Calculated properties

PtAg$_3$ (space group Pm$\bar{3}$m) / PBEsol / crystallographic density D$_x$: 13.38 g/cm3 / mean nearest-neighbour distance: 2.834 Å / a-axis lattice constant: 4.008 Å / average bond length from Pt to its 12 closest atoms: 2.834 Å / average bond length from Ag to its 12 closest atoms: 2.834 Å
bcc elemental lithium / PBEsol / crystallographic density D$_x$: 0.568 g/cm3 / mean nearest-neighbour distance: 2.976 Å / a-axis lattice constant: 3.437 Å / average Li-site bond length (8 nearest neighbors): 2.976 Å [expt.: density 0.534 g/cm³ (at STP), a = 3.49 Å (bcc)]
Ti$_2$HfN$_3$ (space group I4/mmm) / PBEsol / crystallographic density D$_x$: 8.649 g/cm3 / mean nearest-neighbour distance: 2.089 Å / a-axis lattice constant: 3.058 Å / c lattice constant: 12.98 Å / average Ti-site bond length (6 nearest neighbors): 2.161 Å
LiMgAs (space group F-43m) / PBEsol / crystallographic density D$_x$: 3.012 g/cm3 / mean nearest-neighbour distance: 2.669 Å / a-axis lattice constant: 6.163 Å / average Mg-site bond length (4 nearest neighbors): 2.669 Å [expt.: a = 6.21 Å]